Computed values

Crystal & Case & Method & Remark & Adsorption energy prior to reaction, negative for binding [eV] & E(product) − E(separated reactants) [eV] \\
\hline
otherwise H-saturated Si(111) & reaction Ge2H6(g) → Ge2H5* + H* (dissociative adsorption) at two neighbouring top atoms (bare Si and bare Si), 1.15 nm² simulation cell & rev-vdW-DF2//r²SCAN+rVV10 & not checked against measurements & -0.61 & -2.76 \\